DFT results

Compound  Space group  Method  Real relative permittivity (n² − k²) at 633 nm  Imaginary part of the dielectric constant at a wavelength of 633 nm
cubic Sn4Ru4Sr3  I-43m  r2SCAN  0.00  12
monoclinic BiAu5Pd4  C2/m  r2SCAN  -9.9  19
orthorhombic Ru6WTi5  Immm  r2SCAN  24  33
orthorhombic Sn4Pd2Rh2La3  Immm  r2SCAN  2.5  13
La2RhAg2  C2/m  r2SCAN  -0.51  15
tetragonal Ru2MgAs2  I4/mmm  r2SCAN  11  11
tetragonal Rh4HfCa2As3  P-4m2  r2SCAN  4.9  16
triclinic ZnP  P-1  r2SCAN  15  5.2
orthorhombic Ni6HfSc5  Immm  r2SCAN  0.27  7.3
NbPt5  Cmmm  r2SCAN  3.5  38
orthorhombic Ir2Sr3Sb3  Cmcm  r2SCAN+rVV10  2.0  10
tetragonal Ir4TbB4  P4_2/n  r2SCAN  12  18
tetragonal Sn4InPd3Sr2  P-4m2  r2SCAN  -4.6  13
tetragonal NiZrSc4  P4/mmm  r2SCAN  -3.4  12
tetragonal ScSrAs  I4/mmm  r2SCAN+rVV10  5.6  3.3
tetragonal Ir4NbLa2Ge3  P-4m2  r2SCAN  11  14
tetragonal Ir4HfY3  P4/mmm  r2SCAN  -6.4  13
orthorhombic Sn2Pd3Ni  Ibam  r2SCAN  -6.6  20
rhombohedral Cu4Ni  R-3m  r2SCAN  -12  14
tetragonal Pd12ZrY3  P4/mmm  r2SCAN  24  23
tetragonal Pd6LaTe2  I4mm  r2SCAN  -0.86  16
hexagonal Hf4C3As  P6_3/mmc  r2SCAN  0.96  11
Hf3Ru4Ga  R-3m  r2SCAN  8.0  18
rhombohedral Sc8CO3N4  R-3m  r2SCAN  3.4  1.6
tetragonal Cu2Mg2La  I4/mmm  r2SCAN  -13  14
tetragonal Pd2ScLa2  P4/mbm  r2SCAN  -1.6  15
YPd3B  P4mm  r2SCAN  -1.5  22
hexagonal InY3N  P6_3/mmc  r2SCAN  3.0  15
tetragonal Sn4Cu3RhSr2  P-4m2  r2SCAN  -9.1  11
La4Mg  R-3m  r2SCAN  -17  23
Ba2Au5Ge2  P4/mmm  r2SCAN  -1.0  9.6
hexagonal Ir3Rh3V2  P-6m2  r2SCAN  7.5  61